Q: What does RPBE on rescaled rev-vdW-DF2 geometries give for a single Nb dopant replacing a host atom 2.3 Å under the Ru(10-11) surface (remark: the same calculation in rev-vdW-DF2 missed its lab check on pure metals)?
A: The substitution energy of Nb for Ru relative to bulk Nb and bulk Ru is -0.87 eV and the segregation energy relative to the equivalent site 4.4 Å below the surface (negative if this site is favored) is -0.28 eV.

Task: estimate the RPBE on rescaled rev-vdW-DF2 geometries result for Mg_Ti defect at a depth of 1.0 Å in Si-terminated C49-TiSi2(021) (a < c < b, Mg relaxes to an off-lattice position) (remark: the same calculation in rev-vdW-DF2 missed its lab check on pure metals; the real surface would probably be partly covered by its own adatoms).
Answer: substitution energy of Mg for Ti relative to bulk Mg and bulk Ti 1.62 eV and segregation energy relative to the equivalent site 4.5 Å below the surface (negative if this site is favored) -1.19 eV

Q: What does BEEF-vdW on rescaled rev-vdW-DF2 geometries give for one Zn atom filling a single Si vacancy 3.4 Å beneath the Si/Ti-terminated (210) facet of TiSi (axes b < c < a) (remark: the same calculation in rev-vdW-DF2 missed its lab check on pure metals)?
A: The substitution energy of Zn for Si relative to bulk Zn and bulk Si is 1.38 eV and the segregation energy relative to the equivalent site 5.0 Å below the surface (negative if this site is favored) is 0.10 eV.

Task: estimate the r²SCAN+rVV10 on rescaled rev-vdW-DF2 geometries result for Cu on one N site 0.8 Å below the N-terminated ε-TaN(10-11) surface (off-site relaxation of Cu) (remark: the same calculation in rev-vdW-DF2 missed its lab check on pure metals).
Answer: Cu-for-N substitution energy vs. solid Cu (Cu source) and NH3(g) less 3/2 H2 (N sink) 2.13 eV and segregation energy relative to the equivalent site 4.8 Å below the surface (negative if this site is favored) -4.86 eV